{"formula": "Cu3SbS4", "sg": "Pmn21, orthorhombic", "xc": "optB88-vdW", "average DOS within approximately ±0.4 eV of the Fermi level [states/eV per atom]": 0.281}